Calculated properties

formula	space group	theory	calculated energy band gap [eV]
Cu₂CdSiTe₂S₂	C2, No. 5	HSE06 with spin-orbit coupling	1.59